{"compound": "BaRu2Si2", "space_group": "I4/mmm, no. 139", "method": "r2SCAN", "average interband contribution to Im(ε) in the 800–2500 nm range": 15}
{"compound": "BaAg2ScSe4", "space_group": "I222, no. 23", "method": "r2SCAN+rVV10", "average interband contribution to Im(ε) in the 800–2500 nm range": 4.3}
{"compound": "V", "space_group": "Pmma, no. 51", "method": "r2SCAN", "average interband contribution to Im(ε) in the 800–2500 nm range": 36}
{"compound": "YSc2Ni4Ge4", "space_group": "Immm, no. 71", "method": "r2SCAN", "average interband contribution to Im(ε) in the 800–2500 nm range": 21}
{"compound": "Ca3Au2As", "space_group": "P-3m1, no. 164", "method": "r2SCAN", "average interband contribution to Im(ε) in the 800–2500 nm range": 19}
{"compound": "Mg2TiFeRh4", "space_group": "P4/mmm, no. 123", "method": "r2SCAN", "average interband contribution to Im(ε) in the 800–2500 nm range": 38}
{"compound": "V4Ru5In", "space_group": "P4/mmm, no. 123", "method": "r2SCAN", "average interband contribution to Im(ε) in the 800–2500 nm range": 45}
{"compound": "Zr2Ir2Sn", "space_group": "P4/mbm, no. 127", "method": "r2SCAN", "average interband contribution to Im(ε) in the 800–2500 nm range": 55}
{"compound": "Y2WIr3", "space_group": "P6_3/mmc, no. 194", "method": "r2SCAN", "average interband contribution to Im(ε) in the 800–2500 nm range": 25}
{"compound": "YZr2Pb", "space_group": "Cmcm, no. 63", "method": "r2SCAN", "average interband contribution to Im(ε) in the 800–2500 nm range": 34}
{"compound": "SnRuSe", "space_group": "P21/c", "method": "r2SCAN", "average interband contribution to Im(ε) in the 800–2500 nm range": 21}
{"compound": "BaGaBi2", "space_group": "C2/c", "method": "r2SCAN+rVV10", "average interband contribution to Im(ε) in the 800–2500 nm range": 18}
{"compound": "TbPdGe2", "space_group": "Immm, no. 71", "method": "r2SCAN", "average interband contribution to Im(ε) in the 800–2500 nm range": 28}
{"compound": "CoSi4", "space_group": "P3_121, no. 152", "method": "r2SCAN", "average interband contribution to Im(ε) in the 800–2500 nm range": 28}
{"compound": "ZrVIr", "space_group": "Imma, no. 74", "method": "r2SCAN", "average interband contribution to Im(ε) in the 800–2500 nm range": 41}
{"compound": "ScRuGa2", "space_group": "P21/m", "method": "r2SCAN", "average interband contribution to Im(ε) in the 800–2500 nm range": 28}